DFT results

- C24H32CuN8O4S2 [P-1]: r2SCAN+rVV10 net magnetization 0.018 T
- Zn2AuInS4 [I-42m]: r2SCAN mean atomic volume 21.7 Å³ per atom
- Y2Hf2O5Se2 [I4/mmm]: r2SCAN mh (∥ ab) 0.49 m₀
- Sr3Pt3Zn [Cmcm]: r2SCAN L* 71, a* value 2, CIELAB b* 4, chroma C* 4
- MnSn2S4 [Cmmm]: HSE06 calculated band-gap energy 0.00 eV
- KBeAs [Pnma]: r2SCAN conduction-band density-of-states effective mass 1.9 m₀, electron effective density of states (Nc) at 300 K 6.8e+19 per cm³, energy of the next conduction band above the lowest one 0.00 eV, valence-band hole effective mass 0.43 m₀, DOS effective mass m*_DOS (holes) 2.7 m₀, NV (300 K) 1.1e+20 per cm³
- Cs2Mg3SiAs4 [C222]: r2SCAN+rVV10 electric field gradient (EFG) Vzz at cesium nuclei -5.33 ×10²¹ V/m², Cs-site field-gradient asymmetry parameter 0.56, absolute value of eQV_zz/h at the cesium nucleus 0.442 MHz, highest Cs NQR frequency 0.092 MHz, electric field gradient (EFG) Vzz at silicon nuclei 0.128 ×10²¹ V/m², Si-site field-gradient asymmetry parameter 0.08
- FePd5Pt6 [Immm]: r2SCAN absolute local spin moment on Fe including SOC 3.55 μB, absolute local spin moment on Pd including SOC 0.25 μB, absolute local spin moment on Pt including SOC 0.29 μB, net spin moment μS from a spin-orbit calculation 6.33 μB per formula unit
- VFe14Si [Cmmm]: r2SCAN distance between nearest iron atoms 2.46 Å, minimum Fe–Si interatomic distance 2.48 Å, minimum V–Fe interatomic distance 2.48 Å
- rutile-type CrO2: r2SCAN+U absorption cross section per unit volume of a small sphere in water from 400 to 700 nm 9.9 μm²/μm³, absorption cross section per unit volume of a small sphere in water from 700 to 1350 nm 16 μm²/μm³
- MgZnGa4 [Pmmm]: r2SCAN spectral width of the hyperbolic regime 0.00 eV, average interband dielectric loss factor ε″ over the 800–2500 nm band 68
- Na2NiCrF7 [Imma]: r2SCAN+U 3d-projected electron count per Ni site in the occupied bands 8.1, Ni 3d-band center vs. VBM (occupied states) -1.88 eV, 3d-projected electron count per Cr site in the occupied bands 3.9, Cr 3d-band center vs. VBM (occupied states) -1.95 eV, 2p-projected electron count per F site in the occupied bands 5.7, F 2p-band center vs. VBM (occupied states) -3.57 eV
- LaPdPO [P4/nmm]: r2SCAN Re εr at 633 nm wavelength 7.7, imaginary permittivity ε″ at 633 nm 1.6
- CsNdGeI6 [P312]: HSE06 (remark: 4f levels left out) calculated band-gap energy 3.49 eV
- K3LiNp2S6 [C2/m]: r2SCAN+rVV10 E_f -1.75 eV per atom
- Li3OsBr8 [C222]: r2SCAN+rVV10 shifted to the HSE06 gap index of refraction for a-polarized light (589 nm) 2.25, b-axis refractive index at 589 nm 1.69, refractive index nc at 589 nm 1.58
- Pb6(BAs4O16)(AsO4) [P-4]: r2SCAN mean Bader effective charge QB of Pb 1.52 e, mean Bader effective charge QB of B 2.45 e, mean Bader effective charge QB of As 2.80 e, mean Bader effective charge QB of O -1.28 e
- Ba4GdMn3O12 [R-3m]: r2SCAN+U mean Bader effective charge QB of Ba 1.61 e, mean Bader effective charge QB of Gd 2.13 e, mean Bader effective charge QB of Mn 1.97 e, mean Bader effective charge QB of O -1.21 e
- Sr4SnS5 [I4]: r2SCAN+rVV10 shifted to the HSE06 gap index of refraction at 589 nm for light polarized perpendicular to the c-axis 2.48, refractive index nc at 589 nm 2.69
- Pd2Pt5In [Pbam]: r2SCAN minimum Pd–In interatomic distance 2.76 Å, minimum Pd–Pt interatomic distance 2.77 Å, distance between nearest platinum atoms 2.77 Å
- Y3CoCu [C2/m]: r2SCAN N_4d(EF) of Y in states/(eV·Y atom) 0.91, N_3d(EF) of Co in states/(eV·Co atom) 0.68, N_3d(EF) of Cu in states/(eV·Cu atom) 0.072
- SrMg2PtZn [I4mm]: r2SCAN L* 87, a* value -5, CIELAB b* 11, chroma C* 12
- MgAg3Zn8 [P3m1]: r2SCAN bare Drude plasma energy 5.74 eV, minimum unscreened plasma energy over polarizations 5.14 eV, position of the lowest plasmon resonance 10.78 eV, LSPR quality factor −ε′/ε″ (λ = 633 nm) 0.31, solar absorptance of an opaque sample 29 %, T_vis of a 10 nm film 11 %
- RbTl4Br2Cl3 [Immm]: r2SCAN+rVV10 shifted to the HSE06 gap index of refraction for a-polarized light (589 nm) 2.11, b-axis refractive index at 589 nm 2.15, refractive index nc at 589 nm 2.11